First-principles data

When a Pb-for-Ag substitution (site 1 of 2) in Ag3Sb (Pmmn) (4.17% Pb substitution) is calculated with DFT-PBEsol, the density of states within about 0.4 eV of the Fermi energy is 0.268 states/eV per atom. We ran BLYP on a S-for-C substitution in ScTaC2 (R-3m) (substituted fraction x = 1/14) and found that its density of states within about 0.4 eV of the Fermi energy is 0.163 states/eV per atom. When SrZrNi4P4 (C2/m) is calculated with PBE+U, the density of states within about 0.4 eV of the Fermi energy is 0.299 states/eV per atom. When an isolated sheet of V2SnPtS4Se4 is calculated with DFT-PBE, the density of states within about 0.4 eV of the Fermi energy is 0.523 states/eV per atom, the spin polarisation near the Fermi level is 70.71 % and the maximum site-projected spin moment is 1.122 μ_B.